Task: estimate the LDA result for a TaNiAl2(110) slab (No. 123) (10.0 Å film) (remark: doubtful: it includes the strain energy of another functional's geometry).
Answer: surface energy γ 2.16 J/m²

Task: estimate the optPBE-vdW result for a MgSc3Ru2(110) slab (No. 123) (9.1 Å film) (remark: doubtful: it includes the strain energy of another functional's geometry).
Answer: surface energy γ 1.62 J/m²

Task: estimate the AM05 result for a Sr2Ca(110) slab (No. 139) (14.5 Å film) (remark: doubtful: it includes the strain energy of another functional's geometry).
Answer: surface energy γ 0.56 J/m²

Task: estimate the r2SCAN result for a CdGeTeO6(11-20) slab (No. 149) (5.1 Å film).
Answer: surface energy γ 1.34 J/m²

Q: What does LDA give for the (100) surface of Y3ZnN (Cmcm) (7.0 Å film) (remark: doubtful: it includes the strain energy of another functional's geometry)?
A: The surface energy γ is 1.43 J/m².

Q: What does PBEsol give for the (100) surface of Ca3Rh (Pnma) (7.6 Å film)?
A: The surface energy γ is 0.60 J/m².

Task: estimate the MACE-MPA-0 (machine-learned potential) result for a Si2CGe(010) slab (No. 12) (7.0 Å film).
Answer: surface energy γ 0.75 J/m²

Task: estimate the WC result for the (100) surface of RbO2F2 (C2/m) (10.0 Å film) (remark: doubtful: it includes the strain energy of another functional's geometry).
Answer: surface energy γ 0.08 J/m²

Task: estimate the HSE06 result for a NbCo(10-10) slab (No. 194) (8.6 Å film) (remark: doubtful: it includes the strain energy of another functional's geometry).
Answer: surface energy γ 2.79 J/m²

Q: What does HSEsol+SOC give for a CaTi2WO8(010) slab (No. 12) (9.6 Å film) (remark: doubtful: it includes the strain energy of another functional's geometry)?
A: The surface energy γ is 1.03 J/m².

Q: What does r²SCAN+SOC give for a MgIrCoAl(110) slab (No. 216) (4.2 Å film) (remark: doubtful: it includes the strain energy of another functional's geometry)?
A: The surface energy γ is 1.60 J/m².

Task: estimate the MACE-MPA-0 (machine-learned potential) result for a Mg8In3(100) slab (No. 12) (9.6 Å film).
Answer: surface energy γ 0.63 J/m²